| crystal | space group | method | result |
|---|---|---|---|
| rhombohedral Mg3ZnO4 | R-3m | r2SCAN meta-GGA | single-axis rms displacement u_rms (Mg, 298 K) 0.064 Å; single-axis rms displacement u_rms (Zn, 298 K) 0.070 Å; single-axis rms displacement u_rms (O, 298 K) 0.066 Å |
| orthorhombic BaSbF5 | Pbcm | r2SCAN meta-GGA | largest phonon frequency in the Brillouin zone 537 cm⁻¹; maximum ωLO(Γ) 537 cm⁻¹; average phonon frequency ⟨ω⟩ 219 cm⁻¹; equivalent Debye temperature for the first phonon frequency moment 420 K; widest phononic band gap 35 cm⁻¹; zero-point energy 40.7 meV/atom |